First-principles data

Within r²SCAN+rVV10//rev-vdW-DF2, the reaction Mo((CH3)3CN)2(N(CH3)2)2* → Mo((CH3)3CN)2(CH3NCH2)(N(CH3)2)* + H* on Mo(321) (remark: this method puts whole depositions too far uphill) is found to have a reaction energy for separately adsorbed reactants and products of -1.64 eV.

the reaction Ru(CH2C(CH)CH2)(CO)3* → Ru(CO)3* + CH2C(CH)CH2* on Ru(10-11) was studied in rev-vdW-DF2 (remark: this method puts whole depositions too far uphill; a ligand is bound by another atom than usual), where its reaction energy for separately adsorbed reactants and products equals 0.00 eV.